formula; space group; system; functional; remark; result
Cl⁻ production by DEA to gas-phase TiHCl3 with TiHCl2 as the neutral fragment; -; -; PBE0-D3(BJ)//ωB97X-D3(BJ); not checked against measurements; thermodynamic threshold (T = 0 K) 0.60 eV
N_O defect in a-In-Ga-Zn-O with a cation ratio of In:Ga:Zn = 4:2:3; -; site average; DFT-HSE06; "a learned potential made the glass; not checked against measurements, and a related check on crystals missed"; E(1+/1-) - E_VBM 1.45 eV
originally adsorbate-free Si(100) with buckled dimer rows in p(2×2) order, with 6.8 H nm⁻² added by adsorption; -; reaction 1/2 H2(g) → H(surface), lateral cell area of 1.18 nm²; RPBE//r2SCAN+rVV10; r2SCAN+rVV10 missed its lab check on metals; "cumulative average reaction energy up to this coverage, starting from zero -0.88 eV; avg. reaction energy, initial coverage 5.1 nm⁻², final coverage as stated -0.92 eV"
gas-phase reaction InCl3(OMe2) → InCl3 + Me2O; -; -; a collision-limit estimate on ωB97M-V//PBE0-D3(BJ); not checked against measurements; "log₁₀ of the upper-bound high-pressure-limit rate coefficient in s⁻¹ at 200 °C 6.6; log₁₀ of the upper-bound high-pressure-limit rate coefficient in s⁻¹ at 300 °C 8.5; log₁₀ of the upper-bound high-pressure-limit rate coefficient in s⁻¹ at 400 °C 9.8"
β-Si3N4(0001) with 6.0 OH and 6.0 NH per nm²; -; "reaction [C4H12NSi]* + Ru(tmm)(CO)3 → [C4H12NSi]Ru(tmm)(CO)2* + CO (Ru(tmm)(CO)3 = tricarbonyl(trimethylenemethane)ruthenium) at a full inhibitor layer of bis(dimethylamino)dimethylsilane (bound by SiMe2(NMe2)2 + H* → SiC4H12N* + C2H7N; 2.0 per nm²), 1.50 nm² cell, gas at 10 Pa"; transition-state theory on ωB97M-V//r2SCAN+rVV10; "not checked against measurements; an unconfirmed saddle; the slab has a lower form; with estimated vibrations"; "lg(r_net / s⁻¹) per site, competing pathways excluded, T = 150 °C -18.0; lg(r_net / s⁻¹) per site, competing pathways excluded, T = 250 °C -14.7; lg(r_net / s⁻¹) per site, competing pathways excluded, T = 350 °C -12.4"
α-quartz SiO2(0001) surface at a geminal hydroxyl coverage of 9.7 nm⁻²; -; B atom (bonded to 3 F, and to O of the surface) of intact adsorbed BF3, adsorbate coverage of 0.70 per nm²; PBEsol ΔSCF on r2SCAN+rVV10 geometries; its lab check passed, but had no case like this; BE(B 1s) relative to E_vac of the surface prior to adsorption (single-line experimental calibration) 200.13 eV
MoOBr3; P21/c, #14; -; RPBE//rev-vdW-DF2; "not checked against measurements; open d shells are described poorly without a U"; enthalpy of formation at 298 K, harmonic phonons, from solid Mo with O2 gas at 1 bar and Br2 gas at 1 bar -0.872 eV atom⁻¹
Ru(CH2C(CH)CH2)(CO)3* on Ru(10-15); -; -; rev-vdW-DF2; some starts fell apart, so it may be short-lived; "net atoms-in-molecules (AIM) charge of the adsorbate -1.10 e; work function change upon adsorption at one adsorbate per 1.69 nm² 0.20 eV; largest harmonic frequency of the adsorbed species 3064 cm^-1"
SiC; P63mc, #186; substitutional Sb on the Si site at the (4,4) quadruple Shockley stacking fault on the (0001) plane, 4H, Zhdanov sequence towards the Si face, q = +1; r2SCAN (VASP); "not checked against measurements; uncertain by about 0.01 eV from the potential step across the fault"; "segregation energy (on the site nearest the fault plane, negative if bound, from the bulk's hexagonal site, from the side of the polar fault on which the guest's energy is lower) 0.129 eV; segregation energy (on the lowest site near the fault, negative if bound, from the bulk's hexagonal site, from the side of the polar fault on which the guest's energy is lower) 0.122 eV"
hydroxylated monoclinic HfO2(-111), with 2.3 terminal OH and 2.3 bridging OH per nm²; -; reaction O-H* + SiMe2(NMe2)2 → O-SiMe2(NMe2)* + HNMe2 (first ligand exchange), 1.31 nm² cell; ωB97M-V//r2SCAN+rVV10; "r2SCAN+rVV10 missed its lab check on barriers; a higher saddle may lie on the way; a lower path may exist; the barrier may be largely the molecule's release from another site"; "activation barrier relative to the adsorbed state 1.09 eV; saddle-point energy relative to the separated reactants -0.40 eV; effective energy barrier including the desorption step (largest climb from any state to any later state) 1.09 eV"
a-WO3 with 4.1 OH/nm² (W native oxide model); -; "reaction C4H9S* + H2 → BuSH + H* at a full inhibitor layer of butanethiol (bound by BuSH + OH* → C4H9S* + H2O; 4.1 per nm²), 1.46 nm² periodic slab, gas held at 10 Pa"; transition-state theory on rev-vdW-DF2//r2SCAN+rVV10; "r2SCAN+rVV10 missed its lab check on layers' densities and losses; one patch of a glass that a learned potential made; the loss may only thin the layer"; "lg(r_net / s⁻¹) per site, competing pathways excluded, T = 150 °C -15.0; lg(r_net / s⁻¹) per site, competing pathways excluded, T = 250 °C -11.7; lg(r_net / s⁻¹) per site, competing pathways excluded, T = 350 °C -9.4; lg(r_net / s⁻¹) per site, competing pathways excluded, T = 450 °C -7.8"
gas-phase reaction MoO2HF → MoO2 + HF; -; -; transition-state theory on ωB97M(2)//ωB97M-V; "not checked against measurements; the saddle lies below the separated products; the program warned about an electronic state; the products need a change of spin"; "log10 of the high-pressure-limit rate constant in s⁻¹ at 200 °C -17.7; log10 of the high-pressure-limit rate constant in s⁻¹ at 300 °C -12.2; log10 of the high-pressure-limit rate constant in s⁻¹ at 400 °C -8.3"
gas-phase oxidative addition Pt(acac)2 + Si2H6 → Pt(SiH3)2(acac)2; -; acac: acetylacetonate; ωB97X-D3(BJ); -; "ΔS_r(T = 298 K, P = 1 bar) -150.3 J/(mol K); change in zero-point energy on reaction 4.5 kJ mol⁻¹"
F_O defect in a-In-Ga-Zn-O with a cation ratio of In:Ga:Zn = 1:1:2; -; site average; DFT-r2SCAN; "a learned potential made the glass; not checked against measurements"; "reaction energy E_r for occupying the vacant O site from ½F2 (charge state going from 0 to +1, electron chemical potential at the CBM, negative if downhill) -4.42 eV; reaction energy E_r for occupying the vacant O site from ½F2 (charge state going from +2 to +1, electron chemical potential at the CBM, negative if downhill) -4.48 eV"
Mo interstitial inside the layer of free-standing monolayer 2H-MoTe2; -; -; dielectric-dependent range-separated hybrid r2SCAN; a charge is only barely stable; "preferred charge state when the Fermi level lies at the middle of the band gap 0.00 e; q_max (stable charge states) 2 e; lower limit of the stable charge-state range -1 e"
MoC; P-6m2; Ru migration by the vacancy mechanism, on Mo's site, paired with a vacancy of Mo; optB86b-vdW on r2SCAN geometries; the same calculation in r2SCAN missed its lab check; activation energy of diffusion at a fixed vacancy concentration 3.11 eV
the gas-phase reaction Ru(C4H6)(CO)3 → Ru(C4H6)(CO)2 + CO; -; C4H6: butadiene; a collision-limit estimate on ωB97M-V//PBE0-D3(BJ); not checked against measurements; "log₁₀ of the upper-bound high-pressure-limit rate coefficient in s⁻¹ at 200 °C 0.9; log₁₀ of the upper-bound high-pressure-limit rate coefficient in s⁻¹ at 300 °C 3.9; log₁₀ of the upper-bound high-pressure-limit rate coefficient in s⁻¹ at 400 °C 6.1"
N2O adsorbate on a clean bixbyite In2O3(111) slab; -; coverage 0.56 × 10¹⁴ cm⁻², molecular state; r2SCAN+rVV10; -; "net QTAIM charge of the adsorbate -0.01 e; VL shift upon adsorption -0.12 eV"
gas-phase dissociative ionization e⁻ + SnH(OMe)2 → Sn(OMe)2⁺ (rearranged) + H + 2 e⁻; -; -; r2SCAN-D4//ωB97X-D3(BJ); not checked against measurements; thermodynamic threshold (T = 0 K) 9.29 eV
an adlayer of SiF on Mo(110); -; 1.12 nm² cell; RPBE//rev-vdW-DF2; at best metastable in rev-vdW-DF2; coverage-dependent average formation energy per adsorbate, θ = 14.3 nm⁻², relative to HF, SiH4 and H2 in the gas phase -1.35 eV
N–Ar pair (neutral atoms, isolated); -; zero of energy at infinitely separated atoms, lowest electronic state obtained; scalar-relativistic r2SCAN; not checked against measurements; "E_int at R = 1.4 Å 5.086 eV; E_int at R = 1.5 Å 4.014 eV; E_int at R = 1.6 Å 3.393 eV; E_int at R = 1.8 Å 2.854 eV; E_int at R = 2 Å 1.520 eV; E_int at R = 2.2 Å 0.773 eV"
zinc-blende BP; -; B-site W (W_B), defect charge +1, spin magnetic moment 2 μ_B; DFT-r2SCAN; -; "shortest W–P distance around W (×4) 2.26 angstrom; W–P bond-stretching stiffness for each of the 4 P atoms closest to W 18.8 eV/Å²"
SiH2Cl2 adsorbed on bare MgO(100); -; coverage 0.71 per nm², intact; RPBE-D3//r2SCAN+rVV10; "not checked against measurements; a bond of the surface opens"; electronic adsorption energy ΔE_ads, exothermic negative -1.42 eV
cleavage of the Ge–Si bond by aqueous OH⁻ in the Ge(SiH3)3-SiH3 cluster model of SiGe; -; extra explicit H2O: 3, etchant: 1 mol/L, pathway: direct, no adduct; r2SCAN-D4/SMD//B3LYP-D4; this method missed its lab check; "Gibbs free energy of the reactant complex relative to the separated reactants at 25 °C 31.9 kJ mol⁻¹; relative Gibbs energy ΔG of the intermediate (bond cleaved, incoming group bound to the central atom, 25 °C, separated reactants as zero) 123.7 kJ mol⁻¹; Gibbs free energy of the second transition state (H transfer) relative to the separated reactants at 25 °C 119.8 kJ mol⁻¹; relative free energy of the product complex (PC) at 25 °C, with the sum of the isolated reactants set to zero 41.3 kJ mol⁻¹"
R3m phase of InGaZnO4 with zirconium impurities occupying 4% of the gallium lattice sites (4.9×10²⁰ per cm³); -; crystalline, Ga and Zn in distinct layers, ordered neutral dopants, lattice constants fixed at pristine r2SCAN values, SOC neglected; LAK on r2SCAN geometries; not checked against measurements; "host-core-aligned shift of the valence band maximum (VBM) with doping -0.015 eV; spectral weight retained by the valence band edge 97 %; Zr contribution to the valence band maximum 0.1 %; energy shift of the bottom of the conduction band on doping, with the cores of the host atoms lined up 0.027 eV; unfolded spectral weight of the conduction band minimum 98 %; projection of the CBM state onto Zr 0.4 %"
gaseous Ru(iPr-amd)3; -; iPr-amd: N,N'-diisopropylacetamidinato; ωB97M-V//PBE0-D3(BJ); -; multiplicity (2S + 1) of the ground state 2
the reaction CH2C* → CHC* + H* on Si-terminated C49-TiSi2(021) (axes a < c < b); -; -; rev-vdW-DF2; -; "transition-state C–H bond length for the bond being broken 1.60 angstrom; ν_imag of the transition state (magnitude, slab frozen) 969 cm^-1; q_ads(TS), net Bader charge -2.05 e; zero-point energy correction to the forward activation energy -0.15 eV"
Zr5Pb3; P63/mcm; r2SCAN structure; LAK + Boltzmann transport with a constant relaxation time; "the same calculation in r2SCAN missed its lab check on Hall coefficients for a constant mean free path; a component's sign depends on the scattering that is assumed"; "low-field ordinary Hall constant at 295 K for a field applied along the a direction (positive if hole-like) 0.445 ×10⁻¹⁰ m³/C; initial slope dρ_H/dB of the ordinary Hall resistivity at 295 K for B ∥ c (negative if electron-like) 13.3 ×10⁻¹⁰ m³/C; orientationally averaged weak-field ordinary Hall coefficient at 295 K 4.73 ×10⁻¹⁰ m³/C"
w-CoO(0001) with a bridging OH density of 5.7 × 10¹⁴ cm⁻² (Co native oxide model); -; "reaction [C2H3O2]* + HfCl4 → Cl* + [C2H3O2]HfCl3* at a full inhibitor layer of acetic acid (bound by AcOH + OH* → C2H3O2* + H2O; 5.7 per nm²), 1.40 nm² periodic slab, gas held at 10 Pa"; transition-state theory on HSE06-D3(BJ)//r2SCAN+rVV10; "not checked against measurements; a higher saddle may lie on the way; an unconfirmed saddle; in the adsorbed product the ligand only bridges to the surface; with estimated vibrations"; common logarithm of the rate coefficient for the reverse process (per second) at 250 °C 0.9
gas-phase dissociative electron attachment e⁻ + SnMe2(iPr) → SnMe2 + iPr⁻; -; -; PBE0-D3(BJ)//ωB97X-D3(BJ); not checked against measurements; thermodynamic threshold (T = 0 K) 1.73 eV
acetic acid adsorbed on hydroxylated wurtzite ZnO(10-10), with 3.0 terminal OH, 3.0 bridging OH and 3.0 H2O per nm²; -; coverage 0.75 per nm², reacted: split into C2H3O2 (on Zn) and H (on O), 1 O-H bond opened; RPBE-D3//r2SCAN+rVV10; "not checked against measurements; other products may be lower"; energy of reactive adsorption from the gas phase, negative for exothermic adsorption -0.84 eV
unmodified Cu2O (111) surface; -; ordered monolayer of the thiol C10H5F17S (R-SH → RS* + H*, R = 1H,1H,2H,2H-perfluorodecyl, H* on a surface anion), Γ = 1.61 molecules nm⁻², 1/cell; r2SCAN+rVV10 on rev-vdW-DF2 geometries; "this kind of calculation missed its lab check; such changes were mostly too negative; a non-stoichiometric surface may be more stable; includes a rearrangement of the surface"; work function shift relative to the uncoated surface, from the vacuum potential step in the absence of band bending -0.45 eV